Simulation summary

## LaSiAs<sub>3</sub>(010) [No. 33], outermost layer As, subsurface Si<sub>2</sub>As, from the bulk band edges
HSE results
E<sub>vac</sub> − E<sub>VBM</sub>: 5.44 eV

## chalcopyrite AgGaSe<sub>2</sub> [No. 122], point defect F<sub>Se</sub>, in the growth that favours it most
r2SCAN with HSE06 band edges results
E<sub>f</sub>(q = +1, E<sub>F</sub> = E<sub>VBM</sub>): 0.53 eV
E<sub>f</sub>(q = -1, E<sub>F</sub> = E<sub>VBM</sub>): 2.78 eV

## ordered Hf<sub>0.5</sub>Zr<sub>0.5</sub>O<sub>2</sub> [No. 7], (V<sub>Hf</sub> + V<sub>O</sub>) complex, an ordered alloy
r²SCAN results
remark: v_Hf–v_O(-4) may not be converged
metastable transition level (−4/−5) above E<sub>v</sub>: 4.76 eV

## LiBeP [P4/nmm], Si on P's site, in the growth that favours it most
r2SCAN with HSE06 band edges results
defect formation energy with E<sub>F</sub> halfway between the VBM and CBM: 0.91 eV

## alpha-Zn<sub>3</sub>V<sub>2</sub>O<sub>8</sub>, zinc vacancy (v<sub>Zn</sub>) diffusion, ion charge: 2, path: the easiest
r2SCAN on a learned potential's paths results
E<sub>m</sub>: 0.84 eV

## Cd<sub>0.938</sub>Pb<sub>0.062</sub>S [No. 186], configurationally random alloy
HSE results
calculated energy band gap: 1.89 eV

## Zr<sub>3</sub>Sn<sub>2</sub>Se<sub>8</sub> [No. 12], point defect Sn<sub>Se</sub>, site 4i at 0.11 0 0.4, in the growth that favours it most
r2SCAN+rVV10 with HSE06 band edges results
remark: further charges may be stable
E<sub>f</sub>(q = -2, E<sub>F</sub> = E<sub>VBM</sub>): 3.58 eV

## Nb<sub>0.75</sub>Mn<sub>0.25</sub>NiP [No. 62], configurationally random alloy
r²SCAN results
average magnitude of the local Mn spin moment (atomic spheres): 3.59 Bohr magnetons